Simulation summary

1. Ni at the Cu Σ11 (113) symmetric tilt GB with [1-10] tilt axis (fcc), 1 solute atom per 0.85 nm²: r2SCAN (remark: this method missed its lab check) E_seg,min (from a bulk Cu substitutional site, negative if bound) 0.02 eV